Q: What does rev-vdW-DF2 give for H adatom on Si-terminated PtSi(011) (axes b < a < c) at an I precoverage of 6.3 nm⁻² (1.58 nm² cell) (remark: the surface itself rearranges)?
A: The shortest adsorbate-to-substrate H–Pt bond distance is 1.61 Å.